Calculated properties

Calculations on CdGeP$_{2}$ chalcopyrite with GGA-PBE yield a CBM effective mass of 0.08 m_e.

With GGA-PBEsol, we obtain for Ga2PAs (Cm) (-1% biaxial strain in the (100) plane) (remark: doubtful) a CBM effective mass of 0.08 m_e.

With GGA-PBEsol, we obtain for orthorhombic TaSbO$_{5}$ (Cmcm, #63) a CBM effective mass of 0.47 m_e.

With GGA-PBEsol, we obtain for monoclinic In$_{7}$AlP$_{7}$As (Pm, #6) (+0.5% equibiaxial strain in (001)) a CBM effective mass of 0.05 m_e.